Computed values

Calculations on O on N's site next to a vacancy of B in h-BN (P63/mmc) (at the measured lattice, charge 0, spin 1, about C2v symmetry, nucleus: B with 3 N at 1.40 to 1.46 Å, 1.4 Å from the atom with the most spin, mean of 2 alike) with r2SCAN on HSE06 geometries yield a CQ(¹¹B) of 3.52 MHz and a spin density integrated over the atom's Voronoi cell of -0.002 electrons.